Compound & Symmetry & Case & Functional & Cell volume per atom [Å^3/atom] \\
\hline
CoNiGeSi & Pmmm & at 9 GPa & MACE-MPA-0 (machine-learned potential) & 11.2 \\